Calculated properties

CdMg2ZnTe4 (Pm) / LDA / formation enthalpy: -0.59 eV per atom
ZrTiN2 (Pmmn), (100) surface, 4.6 Å film / PBE / work function Φ: 3.47 eV